## gas-phase reaction SiCl3N(C(CH3)(NCH3))(CH3) → CH3NC(CH3)NCH2 + SiHCl3
rev-vdW-DF2//PBE0-D3(BJ) results
remark: not checked against measurements
ΔrH(298 K): 200.4 kJ/mol

## gas-phase reaction Rh(acac)(cod) + H2 → RhH(cod) + Hacac, acac: acetylacetonato, cod: 1,5-cyclooctadiene
CCSD(T)//PBE0-D3(BJ) results
remark: not checked against measurements
ΔH_rxn at 298 K: 188.0 kJ/mol

## gas-phase formation of CuH and SiH3SiH2I from CuI and Si2H6 via ligand exchange
PW6B95-D3(BJ)//ωB97X-D3(BJ) results
remark: not checked against measurements
ΔrH(298 K): 85.0 kJ/mol

## gas-phase reaction Ni(CH2CHCH2)2 → Ni + CH2CHCH2CH2CHCH2
r²SCAN-D4//PBE0-D3(BJ) results
remark: not checked against measurements; a ground state's spin is unsure
ΔrH(298 K): 356.0 kJ/mol

## gas-phase reaction Al(CH3CH(CH2)CH3)2(Me-amd) → Al(CH3CH(CH2)CH2)(Me-amd) + CH3CH(CH3)CH3, Me-amd: N,N'-dimethylacetamidinate
rev-vdW-DF2//PBE0-D3(BJ) results
remark: not checked against measurements
ΔrH(298 K): 85.2 kJ/mol

## gas-phase reaction ZnCl(NHtBu) → ZnCl(NH2) + Me2C=CH2
PBE0-D3(BJ) results
remark: not checked against measurements
ΔH_rxn at 298 K: 68.1 kJ/mol
entropy of reaction, ΔS_rxn (T = 298 K, P = 1 bar): 171 J/(mol K)

## the gas-phase insertion SiH4 + GeH2 → GeH3SiH3
r²SCAN-D4//ωB97X-D3(BJ) results
ΔrH(298 K): -192.7 kJ/mol

## gas-phase reaction SiI3N(C(CH3)(NCH(CH3)2))(CH(CH3)2) → CH3CH(CH3)NC(CH3)NC(CH3)CH3 + SiHI3
CCSD(T)//PBE0-D3(BJ) results
remark: not checked against measurements
ΔrH(298 K): 171.7 kJ/mol

## gas-phase reaction HiPr-amd → CH3CH(CH3)NHC(CH3)NCHCH3 + CH3, HiPr-amd: N,N'-diisopropylacetamidine
RPBE//PBE0-D3(BJ) results
remark: not checked against measurements
ΔrH(298 K): 255.6 kJ/mol

## the gas-phase reaction SiCl3OCH(CH2N(CH3)2)(CH3) → CH3N(CH3)CH2C(CH3)O + SiHCl3
CCSD(T)//PBE0-D3(BJ) results
remark: not checked against measurements
ΔrH(298 K): 179.2 kJ/mol

## gas-phase protolysis MoH2Cp2 + CH3OH → MoH(CH3O)Cp2 + H2
r²SCAN-D4//ωB97X-D3(BJ) results
remark: the same calculation in ωB97M-V missed its lab check on transition metals' reaction enthalpies
ΔrH(298 K): 11.4 kJ/mol

## gas-phase reaction Rh(thd)(CO)2 + H2 → RhH(CO)2 + Hthd, thd: 2,2,6,6-tetramethyl-3,5-heptanedionato
ωB97M-V//PBE0-D3(BJ) results
remark: not checked against measurements
ΔH_rxn at 298 K: 141.3 kJ/mol
G(products) − G(reactants) at 298 K and 1 bar: 113 kJ/mol
G(products) − G(reactants) at 500 K and 1 bar: 93 kJ/mol
G(products) − G(reactants) at 700 K and 1 bar: 74 kJ/mol

## gas-phase reaction Al(CH3CH(CH2)CH3)2Cl → AlCl + CH3CH(CH3)CH2CH2CH(CH3)CH3
CCSD(T)//PBE0-D3(BJ) results
remark: not checked against measurements
ΔrH(298 K): 87.9 kJ/mol

## gas-phase reaction CHF3 → CHF2 + F
r²SCAN-D4//PBE0-D3(BJ) results
remark: not checked against measurements
ΔrH(298 K): 513.7 kJ/mol

## gas-phase reaction RuCpEt(CO)2 + HF → RuCpF(CO)2 + C2H6
CCSD(T)//PBE0-D3(BJ) results
remark: not checked against measurements
ΔH_rxn at 298 K: 5.2 kJ/mol

## gas-phase reaction Si2Cl6 → 2 SiCl3
r²SCAN+rVV10//PBE0-D3(BJ) results
remark: not checked against measurements
ΔrH(298 K): 289.9 kJ/mol